Calculated properties

BaPbZrHfO6 [Pmm2] / SevenNet-l3i5 (machine-learned potential) (remark: without LO-TO splitting) / highest zone-center phonon frequency: 742 cm-1
Ba2LaSbO6 [No. 148], ε_biax = -1% in the (0001) plane / PET-OMat-S (machine-learned potential) / energy relative to the unstrained cell: 1.922 meV/atom / mean in-plane stress, positive in tension: -1.855 GPa
ordered Si0.5Ge0.3Sn0.2 [No. 160], ε_biax = +0.75% in the (0001) plane / GFN1-xTB (tight binding) / energy relative to the unstrained cell: 0.961 meV/atom / mean in-plane stress, positive in tension: 0.901 GPa
TaMoCo6 [No. 123] / PBE / formation energy: -0.1 eV/atom
rhombohedral bismuth ferrite [No. 161], ε_biax = +2.25% in the (0001) plane / HSE06 / calculated band gap: 3.2 eV
TaSi3C2Ge2 [No. 156] / GFN1-xTB (tight binding) / volume: 15 Å³/atom
Pb2AlNbO6 [P4/mmm], +1.2% biaxial strain in the (110) plane / PBE0@PBE / calculated band gap: 3.1 eV
Pb3ZnTe4 [No. 65] / r2SCAN / volume: 32 Å³/atom